Simulation summary

When H in an interstitial position (Hᵢ) in Al₂Ba₃F₁₂ (space group Pnnm) (in the growth that favours it most) is calculated with r2SCAN with HSE06 band edges, the defect formation energy E^f for a mid-gap Fermi level is 0.99 eV.
When the (01-2) surface of C12H12Br2N2Zn (space group P-1) (ending in Br over H, from the bulk band edges) is calculated with r2SCAN+rVV10, the ionization energy is 6.66 eV.
When Li on Ca's site in CaCdSn2Se4 (space group P2/m) (in the growth that favours it most) is calculated with r2SCAN+rVV10 with HSE06 band edges, the defect formation energy at the valence band maximum (q = 0) is 0.03 eV and the defect formation energy at the valence band maximum (q = -1) is 0.03 eV.
We ran r2SCAN+rVV10 with HSE06 band edges on F on S's site in Ag2SnSeS2 (space group Cmc21) and found that its transition level ε(+/−) measured from the VBM is 0.82 eV and its transition level ε(+/−) measured down from the CBM is 0.22 eV.
When an O monovacancy (VO) in clinocervantite (O₂Sb) (site 8f at 0.19 0.45 0.68) is calculated with r2SCAN with HSE06 band edges, the zero-phonon line energy E_ZPL for capture of an electron by the defect with charge +2 is 1.76 eV, the Franck–Condon relaxation energy on electron trapping by the +2 charge state is 1.02 eV, the mean phonon energy ħω for electron capture at q = +2 is 47 meV, the lower bound on the HR factor for electron capture at charge +2 is 21.8, the classical CC-diagram barrier to nonradiative electron trapping by a defect of charge +2 is 0.13 eV and the PL peak position for radiative electron capture by the +2 charge state is 0.73 eV.
We ran DFT-HSE06 on a H monovacancy (VH) in Ca₂(C₂O₄)Cl₂·2H₂O (space group C2/m) and found that its transition level ε(+/0) measured from the VBM is 1.64 eV, its transition level ε(+/0) measured down from the CBM is 3.62 eV, its transition level ε(0/−) measured from the VBM is 1.84 eV and its transition level ε(0/−) measured down from the CBM is 3.42 eV.
When the wurtzite BeTe(101̄0) surface (BeTe termination above BeTe) is calculated with DFT-r2SCAN, the unoccupied surface-state depth (Ec − Ess) is 0.21 eV and the average surface stress (fxx + fyy)/2 (positive in tension) is 0.1 N/m.
When the C–Ti complex (CSi–TiSi) in β-N₄Si₃ (space group P6₃/m) is calculated with DFT-HSE06 (remark: some electrons of C_Si–Ti_Si(-4) may be the host's own; C_Si–Ti_Si(-4) may not be converged), the M_tot (q = -4) is 0 μ_B.